Computed values

Compound & System & Theory & Remark & Result \\
\hline
clean Si(001)-2×1, strained by +1.5% in its plane & reaction PH3(g) → PH2* + H* (dissociative adsorption) at the two atoms of one dimer (bare Si and bare Si), 2.44 nm² cell & HSE06-D3(BJ)//r2SCAN+rVV10 & not checked against measurements & precursor-state adsorption energy before reaction (negative = bound) -1.41 eV; E(product) − E(separated reactants) -2.45 eV \\
hydroxylated α-cristobalite SiO2(101) with 4.9 single silanols per nm² & reaction O-H* + Si(nPr)(OMe)3 → O-Si(nPr)(OMe)2* + MeOH (first ligand exchange), 1.63 nm² supercell & HSE06-D3(BJ)//r2SCAN+rVV10 & not checked against measurements & precursor-state adsorption energy before reaction (negative = bound) -1.12 eV; energy of the separated products relative to the separated reactants -0.91 eV; reaction energy at the most stable site found, from separated reactants to separated products -1.07 eV; reaction energy to the adsorbed product state, referenced to the separated reactants, before desorption -1.30 eV; product desorption energy 0.40 eV \\